Crystal	Symmetry	Functional	Volume [Å³ per atom]
CaZn3O4	Cm	MACE-MPA-0 (machine-learned potential)	13.7